DFT results

reorganized amorphous Si3N4 network with fluorine and NH present, one impact of a neutral 50 eV Ar atom, angle of incidence 30° (normal = 0°), 0.63 Å from N 1.0 Å below the top and 1.27 Å from H 0.8 Å below the top, 0 K, frame of highest force on the projectile | r2SCAN molecular dynamics (remark: the slab is thin for this impact; one trajectory, not a mean; a learned potential made the glass) | depth of the projectile (below the host's highest atom, negative above it): -0.28 Å
bare Cu(110) surface, one impact of a neutral 25 eV Ar atom, incident at 90° to the surface plane, undeflected path 1.25 and 1.01 Å from Cu atoms at the top and 1.1 Å below it, respectively, target temperature 0 K, depth increasing inward from the highest host atom | r2SCAN molecular dynamics (remark: one trajectory, not a mean) | depth of the projectile (at 1.2 fs): -3.77 Å | depth of the projectile (at 7.1 fs): -3.12 Å | depth of the projectile (at 13 fs): -2.47 Å | depth of the projectile (at 19 fs): -1.82 Å | depth of the projectile (at 25.1 fs): -1.18 Å | depth of the projectile (at 32.3 fs): -0.56 Å
bare Ru(0001) surface, one impact of a neutral 5 eV Cl atom, normally incident on a substrate at 0 K, aimed 0.1 Å off the outermost ruthenium atom, along a line 0.10 Å from top-layer ruthenium and 1.48 Å from ruthenium 2.0 Å beneath the top, depths from the outermost substrate atom, negative on the vacuum side | r2SCAN molecular dynamics (remark: one trajectory, not a mean) | depth of the projectile (at 75.5 fs): -2.93 Å | depth of the projectile (at 101.3 fs): -3.51 Å | depth of the projectile (at 181.7 fs): -4.22 Å | depth of the projectile (at 262.1 fs): -3.58 Å | depth of the projectile (at 334.1 fs): -1.96 Å | depth of the projectile (at 392.2 fs): -2.41 Å
Cl-covered GaN(0001), θ = 0.75 per top Ga atom, one impact of a neutral 50 eV Ar atom, along the surface normal, aimed 0.1 Å off the outermost atom (Cl), line of flight 0.13 Å from Cl located 2.1 Å above the top and 0.40 Å from Ga at the top, substrate at 0 K, depths positive below the host's highest atom, negative above | r2SCAN molecular dynamics (remark: one trajectory, not a mean) | depth of the projectile (at 42.9 fs): -3.19 Å | depth of the projectile (at 62.2 fs): -3.58 Å | depth of the projectile (at 82.4 fs): -4.03 Å | depth of the projectile (at 103.3 fs): -4.56 Å | depth of the projectile (at 124.3 fs): -5.14 Å
reconstructed F-terminated a-SiO2 surface, one impact of a neutral 50 eV Ar atom, θ = 0°, impact point 0.1 Å from the uppermost Si atom, impact parameter 0.89 Å to an F at +0.8 Å and 0.10 Å to an Si at −0.4 Å relative to the top, T_s = 0 K, depth positive below the highest host atom, negative above | r2SCAN molecular dynamics (remark: one trajectory, not a mean; a learned potential made the glass) | depth of the projectile (at 25.6 fs): -0.84 Å | depth of the projectile (at 38.6 fs): -0.68 Å | depth of the projectile (at 51.2 fs): -0.87 Å | depth of the projectile (at 62.7 fs): -1.09 Å | depth of the projectile (at 74.7 fs): -1.33 Å